DFT results

α-cristobalite SiO2(101) with 4.9 single silanols per nm², band of the twist of CH2 bonded to two C (mixed with the bend of CH bonded to two C and Ir; wag of CH2 bonded to two C; 5 modes per cell) at the reacting site after the step O-H* + Ir(EtCp)(cod) → O-Ir(cod)* + EtCpH (cod = 1,5-cyclooctadiene), 1.6 nm² cell
functional: r²SCAN+rVV10
remark: such values missed their lab check in r2SCAN+rVV10; the product may have lower forms
intensity-weighted average harmonic wavenumber: 1209 cm^-1
harmonic vibrational frequency upon H-to-D isotopic substitution: 913 cm^-1